At the PET-OMAD-S (machine-learned potential) level, Hf4GeC2Bi (P-6m2) (remark: without LO-TO splitting) shows a highest Γ-point phonon frequency of 580 cm⁻¹.
According to vdW-DF2, Ti$_4$FeRh(110) surface (P4/mmm) (8.5 Å thick layer) has a density of states N(E) averaged over approximately E$_F$ ± 0.2 eV of 1.114 states/eV per atom.
According to MACE-MPA-0 (machine-learned potential), Zn substituting for Si in Mg2LaSi2 (P4/mmm) (1 in 16) has a substitution energy of 0.6 eV.
According to PBEsol, Mn$_3$Ga$_2$Al (Cmmm) (remark: without LO-TO splitting) has a highest Γ-point phonon frequency of 338 cm⁻¹.